We ran r2SCAN on Zr on Al's site in Al8SbAs7 (F-43m) (an ordered alloy, on the 16e site with 4 As neighbours at a mean 2.48 Å) and found that its QTAIM charge of the Zr atom with the defect in the +1 charge state is 1.82 e.